| Crystal | Symmetry | Method | Result |
|---|---|---|---|
| orthorhombic MgGeO<sub>2</sub> | Amm2 | PBE+D3(BJ) | density 4.624 g/cm³; mean distance to the nearest neighbour 1.995 Å; lattice constant a 3.018 Å; lattice constant b 3.103 Å; lattice constant c 9.889 Å; mean distance from the Ge site to its 5 nearest neighbours 2.141 Å |
| trigonal Al<sub>2</sub>NP | P3m1 | DFT-PBEsol | density 2.749 g/cm³; mean distance to the nearest neighbour 2.025 Å; lattice constant a 3.458 Å; lattice constant c 5.770 Å; mean distance from the Al site to its first shell of neighbours 2.014 Å |
| InGaAsBi | Pmm2 | DFT-PBE | density 6.180 g/cm³; mean distance to the nearest neighbour 2.660 Å; lattice constant a 4.405 Å; lattice constant b 4.477 Å; lattice constant c 6.382 Å; mean distance from the Bi site to its 4 nearest neighbours 2.830 Å |
| tetragonal Ca<sub>2</sub>ZrTiO<sub>6</sub> | P4/mmm | DFT-PBEsol | density 4.173 g/cm³; mean distance to the nearest neighbour 2.118 Å; lattice constant a 5.602 Å; lattice constant c 3.998 Å; mean distance from the Ca site to its 12 nearest neighbours 2.810 Å |